B2 PtTi (Pm-3m, No. 221) was studied in DFT-PBE, where its density of electronic states g(E) within roughly 0.2 eV on either side of the Fermi level equals 1.463 states/eV per atom and its ⟨v_F⟩ equals 3.786 10⁵ m/s. Sb3InO4S2 (Amm2, No. 38) (at 8 GPa) was studied in DFT-PBEsol, where its cell volume per atom equals 14.5 Å^3/atom. HfVB2 (Pmn21) (+2.25% shear strain between [001] and [010]) was studied in PET-OMAD-S (machine-learned potential), where its strain energy E_s equals 2.914 meV per atom and its shearing stress (τ) equals 3.871 GPa. Within rev-vdW-DF2, Ni2PCl (P4mm, No. 99) is found to have a density of electronic states g(E) within roughly 0.4 eV on either side of the Fermi level of 0.848 states/eV per atom. La2Mn9Ru5 (I-42m, No. 121) was studied in DFT-PBE, where its total magnetic moment per atom equals 0.22 μB per atom. ordered Ge0.25Sn0.75O (P4mm, No. 99) was studied in rVV10, where its CBM effective mass equals 0.29 m0. ordered In0.5Al0.25Ga0.25S0.25Se0.75 (P3m1, No. 156) was studied in HSE06@PBE, where its computed energy gap equals 1.32 eV. In6GaAlN8 (Pm) (at 9 GPa) was studied in GLLB-SC, where its computed direct band gap equals 0.872 eV. Within HSE06@PBE, Li3AgCl3Br (I4mm) (-1% uniaxial strain along [110]) is found to have a computed direct band gap of 4.785 eV. TaNbMo2Ir4Si4 (Pm) (-2.4% biaxial strain in the (001) plane, other dimensions held) was studied in DFT-PBEsol, where its mean distance to the closest neighbouring atom equals 2.414 Å, its shortest Nb–neighbor distance in the first coordination shell equals 2.596 Å and its largest Nb–ligand distance in the first coordination shell equals 3.290 Å. Within DFT (LDA), H4MgZnO4 (C2/m) (+0.75% uniaxial strain along [010]) is found to have a cell volume per atom of 7.3 Å^3/atom. Within DFT-PBEsol, Li2InSn (Fm-3m, No. 225) (at 2 GPa) (remark: doubtful) is found to have a density of electronic states g(E) within roughly 0.2 eV on either side of the Fermi level of 0.271 states/eV per atom and a ⟨v_F⟩ of 11.52 10⁵ m/s. Within revPBE, Cd4MnSe5 (R3m, No. 160) (remark: doubtful: it includes the strain energy of another functional's geometry) is found to have a formation energy of -0.56 eV/atom. InGa2As3 (I-4m2, No. 119) was studied in PET-OMat-S (machine-learned potential), where its isotropic shear modulus μ (Hill approximation) equals 31.15 GPa, its E_VRH equals 78.64 GPa, its single-crystal elastic constant C11 equals 103.3 GPa, its single-crystal elastic constant C12 equals 22.17 GPa, its single-crystal elastic constant C13 equals 40.56 GPa and its single-crystal elastic constant C33 equals 83.07 GPa. TaWMo2Se8 (Pmm2, No. 25) was studied in PBE+D3(BJ), where its unit-cell edge length a equals 3.318 Å, its lattice parameter b equals 12.62 Å, its c equals 5.754 Å, its calculated density equals 8.189 g/cm³, its mean distance to the closest neighbouring atom equals 2.541 Å and its shortest W–neighbor distance in the first coordination shell equals 2.536 Å. Within DFT-PBE, Pt3IrSi4 (Pm, No. 6) (-1.5% biaxial strain in the (001) plane) is found to have a density of electronic states g(E) within roughly 0.2 eV on either side of the Fermi level of 0.244 states/eV per atom, a strain energy E_s of 6.843 meV per atom and a direction-averaged in-plane stress σ_ip (positive for tension) of -4.906 GPa.